Simulation summary

Crystal  Space group  Case  Functional  Result
orthorhombic WMoGeSi3(0 1 0) slab  Amm2  slab thickness = 4.6 Å  GGA-PBE  mean distance to the nearest neighbour 2.550 Å; distance between the film's outermost nuclei 2.942 Å; shortest distance between two atoms 2.515 Å
tetragonal ZnGa2S4(1 0 1) slab  I-42m  slab thickness = 9.3 Å  HSE06@PBE  electron affinity 3.88 eV
tetragonal ordered AlP0.8As0.2(1 0 0) slab  I-4  slab thickness = 8.7 Å  GGA-PBEsol  ionization potential 5.26 eV
triclinic Sc2Al3InN6  P1  -  MACE-MPA-0 (machine-learned potential)  shear modulus (Hill average) 63.89 GPa; Young's modulus (Hill average) 167.3 GPa; highest zone-centre vibration of the computed cell 656.5 cm⁻¹; energy of mixing from ScIn2N3 and ScAl2N3 in the Cc structure 27.67 meV/atom; Poisson's ratio (Hill average) 0.309; longitudinal speed of sound in a polycrystal 7.543 km/s